compound; space group; case; method; remark; result; measured
Rh3Ni2LaH6; No. 156; -; DFT (r2SCAN); -; net magnetic moment μ 0.0 μB/atom; -
LuSCl; No. 186; -; r2SCAN+rVV10; -; "volumetric mass density 5.25 g/cm3; signed distance to the hull of all other phases (positive above) 94 meV atom⁻¹; cohesive energy 5.37 eV/atom"; -
Na2Si3O7·H2O; No. 14; -; DFT (r2SCAN); -; electronic dielectric permittivity ε_el (r2SCAN meta-GGA) 2.27; -
NiGeTe; P21/c; no spin; DFT (r2SCAN); -; "volumetric mass density 7.52 g/cm3; cohesive energy 3.77 eV/atom; density of states at the Fermi level 0.231 per eV per atom"; -
cesium strontium bromide; No. 62; -; DFT-PBE; -; formation energy from the elements -2.0 eV/atom; -
BiAc4O4Br; No. 12; -; DFT (r2SCAN); -; "volumetric mass density 8.40 g/cm3; signed distance to the hull of all other phases (positive above) 24 meV atom⁻¹; cohesive energy 6.02 eV/atom"; -
lithium orthothiostannate; No. 80; -; DFT (r2SCAN); -; calculated E_gap 2.9 eV; Li4SnS4 (orthorhombic, Pnma): band gap = 3.54 eV
AlCuLi4Ge2; No. 122; -; DFT-PBE; -; "volumetric mass density 3.83 g/cm3; signed distance to the hull of all other phases (positive above) 7 meV atom⁻¹; cohesive energy 2.92 eV/atom; density of states at the Fermi level 0.03 per eV per atom"; -
CoNiSe2; No. 8; -; DFT (r2SCAN); -; formation energy from the elements -0.2 eV/atom; -
MnAcSi; No. 194; -; DFT (r2SCAN); -; "volumetric mass density 6.77 g/cm3; signed distance to the hull of all other phases (positive above) 74 meV atom⁻¹; cohesive energy 4.26 eV/atom; density of states at the Fermi level 0.61 per eV per atom"; -
PON; I212121; -; hybrid DFT (HSE06); -; calculated E_gap 6.7 eV; -
Mn2TaO6; Cmmm; -; r2SCAN+U; -; formation energy from the elements -2.4 eV/atom; -
CrAl2HgF8; No. 65; -; hybrid DFT (HSE06); -; calculated E_gap 3.4 eV; -
CrBaCsF6; No. 156; -; r2SCAN+U; -; calculated E_gap 4.1 eV; -
CeNaRb2I6; No. 225; -; r2SCAN+U; the magnetic order is undecided; "largest atomic magnetic moment 1.02 μ_B; volume magnetization μ_0M 0.02 T; FM stabilisation energy against the most favourable competing order 0.0 meV per magnetic atom"; -
Ba3MgN; P63/mmc; -; r2SCAN+rVV10; -; "volumetric mass density 3.89 g/cm3; cohesive energy 3.07 eV/atom; density of states at the Fermi level 0.67 per eV per atom"; -
Ni2Cs7F11; No. 139; -; r2SCAN+U; -; mean atomic volume 21 Å3/atom; -
ZnMnCrO4; C2/c; -; DFT (r2SCAN); -; FM stabilisation energy against the most favourable competing order -52.2 meV per magnetic atom; -
Cs2TeO3; P31m; -; r2SCANh; -; net magnetic moment μ 0.0 μB/atom; -
CrRbBr3; No. 221; -; DFT-PBE; -; net magnetic moment μ 0.8 μB/atom; -
FeCs2Cl4; No. 62; -; r2SCAN+rVV10; -; mean atomic volume 32 Å3/atom; -
Y2Co3; Cmce; -; DFT-PBE; -; "volumetric mass density 6.69 g/cm3; signed distance to the hull of all other phases (positive above) -6 meV atom⁻¹; cohesive energy 4.89 eV/atom; density of states at the Fermi level 0.83 per eV per atom"; -
CuTe2Cl; No. 54; -; hybrid DFT (HSE06); -; calculated smallest direct band-gap energy E_g,dir 1.52 eV; -
U2CuAsN2; No. 194; -; DFT (r2SCAN); -; mean atomic volume 17 Å3/atom; -
Li5Tc3O13; P21; -; DFT (r2SCAN); -; mean atomic volume 14 Å3/atom; -
BePt2; No. 63; -; DFT (r2SCAN); -; net magnetic moment μ 0.0 μB/atom; -
ReTaO6; No. 148; -; DFT (r2SCAN); -; calculated E_gap 1.2 eV; -
PrNaTe2; No. 227; -; DFT (r2SCAN); -; formation energy from the elements -1.6 eV/atom; -
MnAsS; No. 31; -; DFT-PBE; -; net magnetic moment μ 0.0 μB/atom; -
SnLiKAs2; No. 119; -; HSEsol; -; formation energy from the elements -0.5 eV/atom; -
CrMnNaO4; No. 62; -; r2SCAN+U; -; net magnetic moment μ 0.9 μB/atom; -
Ba2ScPuO6; Fm-3m; -; DFT (r2SCAN); -; "volumetric mass density 7.21 g/cm3; signed distance to the hull of all other phases (positive above) -60 meV atom⁻¹; cohesive energy 6.21 eV/atom"; -